First-principles data

At the strained cells' stresses (r2SCAN+rVV10) level, rhombohedral LiHfZrIr2CuSn2 (R3m) (temperature: 600, bands: hse06, carriers: holes, doping: 19) shows a longitudinal modulus, as AMSET was given it of 233 GPa.

According to strained cells' stresses (r2SCAN+rVV10), rhombohedral Pt4Ge3SiTe4 (R3) (temperature: 300, bands: hse06, carriers: holes, doping: 19) has a longitudinal modulus, as AMSET was given it of 233 GPa.

At the strained cells' stresses (r2SCAN+rVV10) level, tetragonal In2SiTe (I-42d) (temperature: 300, bands: hse06, carriers: electrons, doping: 19) shows a longitudinal modulus, as AMSET was given it of 78 GPa.

According to strained cells' stresses (r2SCAN), hexagonal AgScTe2 (silver scandium telluride) (P6_3mc) (temperature: 900, bands: hse06, carriers: electrons, doping: 19) has a longitudinal modulus, as AMSET was given it of 73 GPa.

At the strained cells' stresses (r2SCAN+rVV10) level, Mg2As2Te2Se3 (P-3m1) (temperature: 600, bands: hse06, carriers: electrons, doping: 19) shows a longitudinal modulus, as AMSET was given it of 75 GPa.

According to strained cells' stresses (r2SCAN+rVV10), orthorhombic ZnSb2 (zinc antimonide) (Pna2_1) (temperature: 600, bands: hse06, carriers: electrons, doping: 19) has a longitudinal modulus, as AMSET was given it of 80 GPa.

At the strained cells' stresses (r2SCAN) level, tetragonal CuGa3P2Se2 (P-4m2) shows a longitudinal modulus, as AMSET was given it of 135 GPa.

According to strained cells' stresses (r2SCAN+rVV10), tetragonal CaPb4Se5 (calcium lead selenide) (I4/m) (temperature: 600, bands: hse06, carriers: holes, doping: 19) has a longitudinal modulus, as AMSET was given it of 94 GPa.